First-principles data

Ta4N5 in I4/m, osmium interstitial by r2SCAN meta-GGA -> Os Bader charge 0.91 e, Os magnetic moment 0 Bohr magnetons, trace of the relaxation volume tensor 6.1 Å^3, minimum Os-N distance 2.18 Å